PBEsol predicts that tin triphosphide in R-3m has an elastic modulus C33 of 50.47 GPa, an elastic modulus C44 of 31.38 GPa, a ν_VRH of 0.267, a longitudinal wave velocity of the polycrystalline aggregate of 4.532 km/s, an isotropic aggregate VS of 2.554 km/s and a Debye temperature from elastic constants of 310.2 K.
HSE06 gives HfMo5 in P4/mmm an elastic modulus C33 of 397.2 GPa, an elastic modulus C44 of 99.84 GPa, a ν_VRH of 0.294, a longitudinal wave velocity of the polycrystalline aggregate of 5.931 km/s, an isotropic aggregate VS of 3.205 km/s and a Debye temperature from elastic constants of 420.4 K.